Within r2SCAN molecular dynamics, a primary B recoil in BN (hexagonal BN structure, bonded to 3 N, 192-atom cell at 0 K, at r2SCAN+rVV10's lattice, kicked about 3° off [10-10], 59° from pointing at a bonded neighbour, on a line that passes 0.1 Å from the N atom 2.9 Å ahead) is found to have a greatest kinetic energy of any other atom (after a recoil of 11.9 eV) of 2.2 eV, a greatest kinetic energy of any other atom (after a recoil of 14.3 eV) of 1.9 eV, a greatest kinetic energy of any other atom (after a recoil of 17.2 eV) of 1.7 eV, a greatest kinetic energy of any other atom (after a recoil of 20.6 eV) of 2.1 eV, a greatest kinetic energy of any other atom (after a recoil of 24.8 eV) of 3.9 eV and a greatest kinetic energy of any other atom (after a recoil of 29.7 eV) of 6.4 eV.
Within r2SCAN molecular dynamics, a primary Ga recoil in GaSb [F-43m, cubic] (bonded to 4 Sb, 144-atom cell at 0 K, kicked along [-1 -0.72 0.65], 11° from pointing at a bonded neighbour, on a line that passes 0.5 Å from the Sb atom 2.6 Å ahead) is found to have a greatest kinetic energy of any other atom (after a recoil of 6.91 eV) of 4.1 eV, a greatest kinetic energy of any other atom (after a recoil of 8.29 eV) of 5.1 eV, a greatest kinetic energy of any other atom (after a recoil of 9.95 eV) of 6.2 eV, a greatest kinetic energy of any other atom (after a recoil of 11.9 eV) of 7.6 eV and a greatest kinetic energy of any other atom (after a recoil of 17.2 eV) of 11.3 eV.